{"formula": "Mg5Zn4", "sg": "I4/mmm", "case": "(100) surface, 17.5 Å film", "xc": "HSEsol", "WF [eV]": 3.64}
{"formula": "(110) Sc₂ZrPd surface", "sg": "P4/mmm, #123", "case": "11.6 Å film", "xc": "r2SCAN", "WF [eV]": 3.45}
{"formula": "MgGa3", "sg": "Pm-3m", "case": "(111) surface, 11.9 Å film", "xc": "LDA", "remark": "doubtful", "WF [eV]": 4.10}
{"formula": "Ba3Au", "sg": "R-3m", "case": "(11-20) surface, 13.8 Å film", "xc": "PBEsol", "WF [eV]": 2.48}
{"formula": "(010) LaScC surface", "sg": "Pmmn, #59", "case": "13.7 Å film", "xc": "PBEsol", "WF [eV]": 2.74}
{"formula": "hcp Au", "sg": "P63/mmc", "case": "(11-20) surface, 7.2 Å film", "xc": "r2SCAN", "remark": "doubtful: the k-mesh, or the interpolation on it, may be too coarse", "WF [eV]": 5.00, "experiment": "Au (phase not stated): work function = 5.1 eV (clean surface in vacuum)"}
{"formula": "(11-20) Zr₂S₃ surface", "sg": "R-3, #148", "case": "9.2 Å film", "xc": "r2SCAN", "WF [eV]": 4.63}
{"formula": "(110) TaMn₄Al₃ surface", "sg": "P4/mmm, #123", "case": "10.6 Å film", "xc": "HSE06", "WF [eV]": 4.45}
{"formula": "(100) Ti₂TaRu₃ surface", "sg": "Cmmm, #65", "case": "8.7 Å film", "xc": "r2SCAN", "WF [eV]": 4.65}
{"formula": "CaNi2Ga", "sg": "P63/mmc", "case": "(10-10) surface, 10.6 Å film", "xc": "vdW-DF-cx", "WF [eV]": 3.62}
{"formula": "PtPdNi₂", "case": "(11-20) film, about 8 Å thick, with Zn for the outermost Pd", "xc": "HSE06", "remark": "doubtful", "WF [eV]": 4.20}
{"formula": "(10-10) Au₃Cu surface", "sg": "P6₃/mmc, #194", "case": "9.7 Å film", "xc": "WC", "WF [eV]": 5.07}
{"formula": "(100) SrRh₂Sn₂ surface", "sg": "I4/mmm, #139", "case": "6.6 Å film", "xc": "HISS", "WF [eV]": 3.78}
{"formula": "(110) UAu₂Al₂ surface", "sg": "Cmme, #67", "case": "4.3 Å film", "xc": "r2SCAN", "remark": "not the ground state; doubtful: this method may have relaxed the cell to another structure than the given one", "WF [eV]": 3.87}
{"formula": "Y3Ag2In", "sg": "P4/mmm", "case": "(101) surface, 10.3 Å film", "xc": "r2SCAN", "WF [eV]": 3.45}
{"formula": "Ni₂AuZn", "case": "(100) film, about 8 Å thick (on the ordered crystal's own axes), with Ag for the outermost Au", "xc": "r2SCAN", "remark": "doubtful: the cells may be in different spin or electronic states, so their differences needn't come from the stated change", "WF [eV]": 4.58}
{"formula": "(010) CuP₄ surface", "sg": "P2₁/c, #14", "case": "9.7 Å film", "xc": "r2SCAN+D3(BJ)-ATM", "WF [eV]": 5.11}
{"formula": "Sr2AgGa", "sg": "P4/mmm", "case": "(110) surface, 8.1 Å film", "xc": "v2-sregTM", "WF [eV]": 3.01}
{"formula": "(101) Fe₅AlSi₄ surface", "sg": "P4/mmm, #123", "case": "5.4 Å film", "xc": "r2SCAN", "WF [eV]": 4.47}
{"formula": "TiPt₃", "case": "(100) film, about 8 Å thick, with Ir for the outermost Pt", "xc": "LDA", "WF [eV]": 4.46}
{"formula": "(110) VMnRuZn surface", "sg": "F-43m, #216", "case": "6.2 Å film", "xc": "PBEsol", "remark": "doubtful", "WF [eV]": 4.73}
{"formula": "MnSeTe", "sg": "P3m1", "case": "sheet, 2 layers", "xc": "rVV10", "remark": "doubtful", "WF [eV]": 4.67}
{"formula": "(110) BaMg₃ surface", "sg": "Fm-3m, #225", "case": "11.0 Å film", "xc": "LDA", "WF [eV]": 2.67}
{"formula": "(010) Ti₆RuCu₅ surface", "sg": "Cmm2, #35", "case": "19.6 Å film", "xc": "HSE06", "WF [eV]": 4.18}